Calculated properties

formula & symmetry & functional & result \\
\hline
Mn2RhPd9 & P4/mmm & r2SCAN meta-GGA & elastic constant (C11) 229 GPa; elastic constant (C12) 145 GPa; elastic constant (C13) 148 GPa; elastic constant (C33) 230 GPa; elastic constant (C44) 90.9 GPa; elastic constant (C66) 94.5 GPa \\
PuSr$_2$LiO$_6$ & P2$_1$/c, #14 & r²SCAN+U & quadrupole coupling size (Sr) 30.0 MHz; highest NQR line (Sr) 4.85 MHz \\
SnIn$_2$Se$_4$ & C2/m, #12 & HSE06 hybrid DFT & calculated band gap 0.1 eV \\
C16H18O4 & P-1 & r²SCAN+rVV10 & electrons per atom (filled shells, C 2p) 2.7; band centre from the valence band top (filled shells, C 2p) -4.96 eV; electrons per atom (filled shells, H 1s) 0.7; band centre from the valence band top (filled shells, H 1s) -5.08 eV; electrons per atom (filled shells, O 2p) 4.5; band centre from the valence band top (filled shells, O 2p) -3.72 eV \\
MnUF$_6$·3H$_2$O & C2/c, #15 & r²SCAN+U & elastic constant (C11) 93.8 GPa; elastic constant (C12) 35.0 GPa; elastic constant (C13) 43.7 GPa; elastic constant (C22) 54.4 GPa; elastic constant (C23) 36.4 GPa; elastic constant (C33) 114 GPa \\
tetragonal PaTc₂Ga & P4/mmm & r2SCAN meta-GGA & colour CIELAB (L*) 78; colour CIELAB (a*) -2; colour CIELAB (b*) 0.00; colour CIELAB (C*) 2 \\
AlY$_6$Se$_3$S$_2$ & C2/m, #12 & r2SCAN meta-GGA & resistivity times mean free path along worst axis 34.3 ×10⁻¹⁶ Ω m² \\
Au$_8$Pt$_4$Y & I4/mmm, #139 & r2SCAN meta-GGA & nearest neighbours (Pt–Au) 2.71 Å; nearest neighbours (Y–Au) 2.99 Å \\